Calculations on the H-N interstitial pair in Cu (Fm-3m, No. 225) (supercell: 108 sites, separation: 4.38 Å, shared host neighbors: none, Cu neighbors: 6 for H, 6 for N) with PBEsol on rescaled r²SCAN geometries (remark: not checked against measurements) yield a binding energy (positive if they attract) of 0.006 eV.